Computed values

Ge3C [P-3m1] was studied in PET-OMAD-S (machine-learned potential), where its G_Hill equals 51.43 GPa, its isotropic Young's modulus in the Voigt–Reuss–Hill (VRH) scheme equals 130.6 GPa, its elastic constant C11 equals 149.5 GPa, its elastic constant C12 equals 57.31 GPa, its elastic constant C13 equals 57.99 GPa and its elastic constant C33 equals 218.1 GPa.

Sc2HfAg [P4/mmm] was studied in PET-OMat-S (machine-learned potential), where its G_Hill equals 33.81 GPa, its isotropic Young's modulus in the Voigt–Reuss–Hill (VRH) scheme equals 87.73 GPa, its elastic constant C11 equals 117.4 GPa, its elastic constant C12 equals 40.92 GPa, its elastic constant C13 equals 59.84 GPa and its elastic constant C33 equals 93.58 GPa.

Within PBEsol, Sc3Pd2Cu [P4/mmm] is found to have a G_Hill of 47.28 GPa, an isotropic Young's modulus in the Voigt–Reuss–Hill (VRH) scheme of 124.7 GPa, an elastic constant C11 of 170.0 GPa, an elastic constant C12 of 88.97 GPa, an elastic constant C13 of 86.07 GPa and an elastic constant C33 of 170.4 GPa.

Within PBEsol, Ca3PdAg2 [P4/mmm] is found to have a G_Hill of 21.70 GPa, an isotropic Young's modulus in the Voigt–Reuss–Hill (VRH) scheme of 56.57 GPa, an elastic constant C11 of 70.84 GPa, an elastic constant C12 of 36.71 GPa, an elastic constant C13 of 36.79 GPa and an elastic constant C33 of 69.17 GPa.

Within MACE-MPA-0 (machine-learned potential), Zn4SnSb [P4/mmm] is found to have a G_Hill of 10.99 GPa, an isotropic Young's modulus in the Voigt–Reuss–Hill (VRH) scheme of 30.85 GPa, an elastic constant C11 of 66.59 GPa, an elastic constant C12 of 57.37 GPa, an elastic constant C13 of 42.30 GPa and an elastic constant C33 of 67.97 GPa.

CuAgHgGeS3Te [P1] was studied in PET-OMat-S (machine-learned potential), where its G_Hill equals 19.10 GPa, its isotropic Young's modulus in the Voigt–Reuss–Hill (VRH) scheme equals 50.74 GPa, its highest phonon frequency at q = 0 for the cell used in the calculation equals 331.0 cm⁻¹, its mixing energy relative to Ag2HgGeS3Te and Cu2HgGeS3Te in the Cm structure equals -0.397 meV/atom, its Poisson's ratio (Voigt–Reuss–Hill average) equals 0.329 and its longitudinal wave velocity of the polycrystalline aggregate equals 3.601 km/s.

In4PAsSb2 [P-42m] was studied in r2SCAN, where its G_Hill equals 25.91 GPa, its isotropic Young's modulus in the Voigt–Reuss–Hill (VRH) scheme equals 66.57 GPa, its elastic constant C11 equals 74.55 GPa, its elastic constant C12 equals 39.98 GPa, its elastic constant C13 equals 39.92 GPa and its elastic constant C33 equals 75.49 GPa.

FePbF6 [R-3] was studied in PET-OMat-S (machine-learned potential), where its G_Hill equals 14.91 GPa, its isotropic Young's modulus in the Voigt–Reuss–Hill (VRH) scheme equals 31.69 GPa, its elastic constant C11 equals 32.82 GPa, its elastic constant C12 equals -13.44 GPa, its elastic constant C13 equals 12.84 GPa and its elastic constant C33 equals 43.28 GPa.

Within PET-OMat-S (machine-learned potential), Dy4Ni4BiSb3 [P-43m] is found to have a G_Hill of 59.08 GPa, an isotropic Young's modulus in the Voigt–Reuss–Hill (VRH) scheme of 145.5 GPa, an elastic constant C11 of 187.5 GPa, an elastic constant C12 of 41.89 GPa, an elastic constant C44 of 51.35 GPa and a Poisson's ratio (Voigt–Reuss–Hill average) of 0.232.

Within SevenNet-l3i5 (machine-learned potential), In2TaAsO8 [Cmmm] is found to have a G_Hill of 76.42 GPa, an isotropic Young's modulus in the Voigt–Reuss–Hill (VRH) scheme of 199.6 GPa, a Poisson's ratio (Voigt–Reuss–Hill average) of 0.306, a longitudinal wave velocity of the polycrystalline aggregate of 6.247 km/s, a S-wave velocity of the polycrystalline material of 3.305 km/s and a Debye characteristic temperature from elastic data of 478.6 K.

Within MACE-MPA-0 (machine-learned potential), KSnAs [R3m] is found to have a G_Hill of 15.85 GPa, an isotropic Young's modulus in the Voigt–Reuss–Hill (VRH) scheme of 39.46 GPa, an elastic constant C11 of 51.96 GPa, an elastic constant C12 of 15.20 GPa, an elastic constant C13 of 12.80 GPa and an elastic constant C33 of 46.74 GPa.

Zr3Rh [Pm-3n] was studied in SevenNet-0 (machine-learned potential), where its G_Hill equals 10.02 GPa, its isotropic Young's modulus in the Voigt–Reuss–Hill (VRH) scheme equals 29.24 GPa, its elastic constant C11 equals 136.2 GPa, its elastic constant C12 equals 110.5 GPa, its elastic constant C44 equals 8.48 GPa and its Poisson's ratio (Voigt–Reuss–Hill average) equals 0.459.

ScInW2O8 [P-3m1] was studied in PET-OMat-S (machine-learned potential), where its G_Hill equals 16.14 GPa, its isotropic Young's modulus in the Voigt–Reuss–Hill (VRH) scheme equals 41.45 GPa, its elastic constant C11 equals 85.19 GPa, its elastic constant C12 equals 39.94 GPa, its elastic constant C13 equals 15.07 GPa and its elastic constant C33 equals 29.41 GPa.

ZrCuZn2 [F-43m] was studied in PET-OMAD-S (machine-learned potential), where its G_Hill equals 36.17 GPa, its isotropic Young's modulus in the Voigt–Reuss–Hill (VRH) scheme equals 98.31 GPa, its elastic constant C11 equals 147.6 GPa, its elastic constant C12 equals 100.3 GPa, its elastic constant C44 equals 48.14 GPa and its Poisson's ratio (Voigt–Reuss–Hill average) equals 0.359.

orthorhombic InVO4 was studied in PBEsol, where its G_Hill equals 41.65 GPa, its isotropic Young's modulus in the Voigt–Reuss–Hill (VRH) scheme equals 106.8 GPa, its Poisson's ratio (Voigt–Reuss–Hill average) equals 0.282, its longitudinal wave velocity of the polycrystalline aggregate equals 5.421 km/s and its S-wave velocity of the polycrystalline material equals 2.985 km/s.

Within PBEsol, PtS [P42/mmc] is found to have a G_Hill of 33.84 GPa, an isotropic Young's modulus in the Voigt–Reuss–Hill (VRH) scheme of 94.40 GPa, an elastic constant C11 of 211.0 GPa, an elastic constant C12 of 66.23 GPa, an elastic constant C13 of 139.9 GPa and an elastic constant C33 of 327.1 GPa.

Within SevenNet-l3i5 (machine-learned potential), WTa2Mo3 [Cmm2] is found to have a G_Hill of 41.78 GPa, an isotropic Young's modulus in the Voigt–Reuss–Hill (VRH) scheme of 118.6 GPa, a Poisson's ratio (Voigt–Reuss–Hill average) of 0.419, a longitudinal wave velocity of the polycrystalline aggregate of 4.648 km/s, a S-wave velocity of the polycrystalline material of 1.736 km/s and a Debye characteristic temperature from elastic data of 229.8 K.

Al4NP2As [R3m] was studied in PET-OMat-S (machine-learned potential), where its G_Hill equals 37.94 GPa, its isotropic Young's modulus in the Voigt–Reuss–Hill (VRH) scheme equals 99.35 GPa, its elastic constant C11 equals 129.9 GPa, its elastic constant C12 equals 66.88 GPa, its elastic constant C13 equals 49.89 GPa and its elastic constant C33 equals 193.7 GPa.

ScTi3Sb2P2 [P3m1] was studied in PET-OMat-S (machine-learned potential), where its G_Hill equals 59.87 GPa, its isotropic Young's modulus in the Voigt–Reuss–Hill (VRH) scheme equals 150.6 GPa, its elastic constant C11 equals 157.3 GPa, its elastic constant C12 equals 64.96 GPa, its elastic constant C13 equals 79.99 GPa and its elastic constant C33 equals 170.6 GPa.

Within MACE-MPA-0 (machine-learned potential), La2IrAg [P4/mmm] is found to have a G_Hill of 20.87 GPa, an isotropic Young's modulus in the Voigt–Reuss–Hill (VRH) scheme of 57.24 GPa, an elastic constant C11 of 101.7 GPa, an elastic constant C12 of 58.06 GPa, an elastic constant C13 of 60.60 GPa and an elastic constant C33 of 104.8 GPa.

KCdP [P63/mmc] was studied in PET-OMAD-S (machine-learned potential), where its G_Hill equals 19.95 GPa, its isotropic Young's modulus in the Voigt–Reuss–Hill (VRH) scheme equals 49.15 GPa, its elastic constant C11 equals 92.43 GPa, its elastic constant C12 equals 37.07 GPa, its elastic constant C13 equals 8.95 GPa and its elastic constant C33 equals 31.17 GPa.

Mg2TeSe [P4/mmm] (1/1 SL) was studied in PBEsol, where its G_Hill equals 37.26 GPa, its isotropic Young's modulus in the Voigt–Reuss–Hill (VRH) scheme equals 91.64 GPa, its Poisson's ratio (Voigt–Reuss–Hill average) equals 0.230, its longitudinal wave velocity of the polycrystalline aggregate equals 4.814 km/s, its S-wave velocity of the polycrystalline material equals 2.852 km/s and its Debye characteristic temperature from elastic data equals 330.1 K.

CaZnSi2N4 [I-4] was studied in PBEsol, where its G_Hill equals 74.28 GPa, its isotropic Young's modulus in the Voigt–Reuss–Hill (VRH) scheme equals 193.1 GPa, its elastic constant C11 equals 313.9 GPa, its elastic constant C12 equals 100.0 GPa and its elastic constant C13 equals 142.9 GPa.

Within MACE-MPA-0 (machine-learned potential), Fe2PdAl3 [P-3m1] is found to have a G_Hill of 74.09 GPa, an isotropic Young's modulus in the Voigt–Reuss–Hill (VRH) scheme of 188.6 GPa, a highest phonon frequency at q = 0 for the cell used in the calculation of 299.6 cm⁻¹, a mixing energy relative to FeAl and PdAl in the Pm-3m structure of 28.32 meV/atom, a Poisson's ratio (Voigt–Reuss–Hill average) of 0.273 and a longitudinal wave velocity of the polycrystalline aggregate of 6.008 km/s.

Measurements on MgO (periclase, Fm-3m) find a shear modulus of 131 GPa (298 K, VRH aggregate from single-crystal moduli). Measurements on MgO (phase not stated) find a Young's modulus of 316 GPa (ceramic, 298 K, dense, single-phase). Within PBEsol, MgO [P42/mnm] is found to have a G_Hill of 37.16 GPa, an isotropic Young's modulus in the Voigt–Reuss–Hill (VRH) scheme of 100.5 GPa, an elastic constant C11 of 126.2 GPa, an elastic constant C12 of 98.19 GPa and an elastic constant C13 of 98.57 GPa.

AlGaSe5 [I-4] was studied in LDA, where its G_Hill equals 25.48 GPa, its isotropic Young's modulus in the Voigt–Reuss–Hill (VRH) scheme equals 59.58 GPa, its highest phonon frequency at q = 0 for the cell used in the calculation equals 375.7 cm⁻¹, its mixing energy relative to Ga2Se5 and Al2Se5 in the I4/m structure equals 0.966 meV/atom, its Poisson's ratio (Voigt–Reuss–Hill average) equals 0.169 and its longitudinal wave velocity of the polycrystalline aggregate equals 3.574 km/s.

TaIrSi [F-43m] was studied in PET-MAD-S 1.6 (machine-learned potential), where its G_Hill equals 90.67 GPa, its isotropic Young's modulus in the Voigt–Reuss–Hill (VRH) scheme equals 237.5 GPa, its elastic constant C11 equals 297.2 GPa, its elastic constant C12 equals 163.9 GPa, its elastic constant C44 equals 111.4 GPa and its Poisson's ratio (Voigt–Reuss–Hill average) equals 0.310.

ScIn2Al [I-4m2] was studied in SevenNet-0 (machine-learned potential), where its G_Hill equals 12.46 GPa, its isotropic Young's modulus in the Voigt–Reuss–Hill (VRH) scheme equals 35.24 GPa, its elastic constant C11 equals 80.85 GPa, its elastic constant C12 equals 74.02 GPa, its elastic constant C13 equals 52.94 GPa and its elastic constant C33 equals 93.65 GPa.

CaMgIn2 [Fm-3m] was studied in SOGGA11, where its G_Hill equals 10.78 GPa, its isotropic Young's modulus in the Voigt–Reuss–Hill (VRH) scheme equals 29.13 GPa, its elastic constant C11 equals 47.91 GPa, its elastic constant C12 equals 25.05 GPa, its elastic constant C44 equals 10.37 GPa and its Poisson's ratio (Voigt–Reuss–Hill average) equals 0.351.

Within PET-OMat-S+D3(BJ) (machine-learned potential), InGa5TlSb7 [R3m] is found to have a G_Hill of 23.43 GPa, an isotropic Young's modulus in the Voigt–Reuss–Hill (VRH) scheme of 60.11 GPa, an elastic constant C11 of 81.08 GPa, an elastic constant C12 of 28.88 GPa, an elastic constant C13 of 26.16 GPa and an elastic constant C33 of 90.23 GPa.

half-Heusler HfIrBi was studied in r2SCAN, where its G_Hill equals 61.61 GPa, its isotropic Young's modulus in the Voigt–Reuss–Hill (VRH) scheme equals 162.9 GPa, its elastic constant C11 equals 236.8 GPa, its elastic constant C12 equals 110.3 GPa, its elastic constant C44 equals 60.53 GPa and its Poisson's ratio (Voigt–Reuss–Hill average) equals 0.322.

Within SevenNet-0 (machine-learned potential), B2Al4P5As [P3m1] is found to have a G_Hill of 34.19 GPa, an isotropic Young's modulus in the Voigt–Reuss–Hill (VRH) scheme of 91.12 GPa, an elastic constant C11 of 131.2 GPa, an elastic constant C12 of 65.47 GPa, an elastic constant C13 of 60.40 GPa and an elastic constant C33 of 188.2 GPa.